Crystal; System; Functional; Remark; Decadic logarithm of the forward rate coefficient in s⁻¹ at 200 °C; Decadic logarithm of the forward rate coefficient in s⁻¹ at 300 °C; Decadic logarithm of the forward rate coefficient in s⁻¹ at 400 °C; log10 of the probability of reaction per impinging gas molecule at 300 °C, provided the layer does not block it
the reaction (CH3)2NNH2* → N(CH3)2* + NH2* on Ru(0001) precovered with 3.1 Me-amd per nm²; 1.59 nm² cell, Me-amd: N,N'-dimethylacetamidinate; harmonic transition-state theory on r²SCAN+rVV10//rev-vdW-DF2; "the same calculation in rev-vdW-DF2 missed its lab check on clean surfaces' barriers; the barrier may be too high, as the path starts above the reactants' lowest state; may be too fast, as any rise to the separated fragments isn't counted"; 1.2; 3.2; 4.5; -9.5